Computed values

NH₄AlF₄ [P4₂/mbc, no. 135] by r2SCAN+rVV10 → mean Bader basin volume (N) 13.7 Å³, mean Bader basin volume (H) 2.4 Å³, mean Bader basin volume (Al) 3.0 Å³, mean Bader basin volume (F) 13.3 Å³
Zr2AgAu [Pmma] by r²SCAN → nearest neighbours (Zr–Au) 2.87 Å, nearest neighbours (Ag–Ag) 2.88 Å
Y₆BiSb₃Te₂ [C2/m, no. 12] by r2SCAN+rVV10 → mean Bader charge (Y) 1.71 e, mean Bader charge (Bi) -1.73 e, mean Bader charge (Sb) -1.85 e, mean Bader charge (Te) -1.48 e
Na2LiMoCl6 [R3] by r2SCAN+U → hole mass (in the ab plane) 2.7 m_e, hole mass (along c) 2.3 m_e
Y17Al12 [I-43m] by r²SCAN → electrons per atom (filled shells, Y 4d) 2.2, band centre from the Fermi level (filled shells, Y 4d) -1.27 eV, electrons per atom (filled shells, Al 3p) 2.3, band centre from the Fermi level (filled shells, Al 3p) -2.22 eV
La2Pt4Ge3P [P-4m2] by r²SCAN → mean Bader basin volume (La) 20.8 Å³, mean Bader basin volume (Pt) 22.0 Å³, mean Bader basin volume (Ge) 15.4 Å³, mean Bader basin volume (P) 16.1 Å³
ZrTi₄Co [C2/m, no. 12] by r²SCAN → electrons per atom (filled shells, Zr 4d) 3.3, band centre from the Fermi level (filled shells, Zr 4d) -1.79 eV, electrons per atom (filled shells, Ti 3d) 2.9, band centre from the Fermi level (filled shells, Ti 3d) -1.38 eV, electrons per atom (filled shells, Co 3d) 7.8, band centre from the Fermi level (filled shells, Co 3d) -2.36 eV
CsI [Fm3̄m, no. 225] by r2SCAN+rVV10 shifted to the HSE06 gap → refractive index at long wavelengths 1.70, electronic permittivity 2.88, refractive index at 589 nm 1.73, Abbe number 27, onset of direct absorption at 1 per μm 5.00 eV, calculated onset above band gap 0.01 eV [lab value: CsI (CsCl type, Pm-3m): electronic permittivity 3.03; CsI (Pm-3m): refractive index 1.79 (typical value)]